Simulation summary

[PET-OMAD-S (machine-learned potential)] Al5P2As2Sb in R3m: minimum optical phonon frequency ω_min at the Γ point (imaginary modes negative) = 43.08 cm^-1